{"compound": "gas-phase dissociation Si(OH)(OtBu)2⁺ → Si(OtBu)2⁺ + OH", "method": "ωB97M-V//ωB97X-D3(BJ)", "remark": "not checked against measurements", "dissociation energy D_0 [eV]": 5.64}
{"compound": "gas-phase dissociation Si(nPr)Cl⁻ → Si(nPr)⁻ + Cl", "method": "ωB97M-V//ωB97X-D3(BJ)", "remark": "not checked against measurements", "dissociation energy D_0 [eV]": 4.69}
{"compound": "gas-phase dissociation TiCl(NMe2)2⁻ → Ti(NMe2)2⁻ + Cl", "method": "ωB97M-V//ωB97X-D3(BJ)", "remark": "not checked against measurements; a ground state's spin is unsure", "dissociation energy D_0 [eV]": 5.37}
{"compound": "the gas-phase dissociation n-C3F7OCF=CF2⁻ → CF2OCFCF2⁻ + C2F5", "system": "parent molecule: perfluoro(propyl vinyl ether)", "method": "ωB97M-V//ωB97X-D3(BJ)", "remark": "not checked against measurements", "dissociation energy D_0 [eV]": 2.13}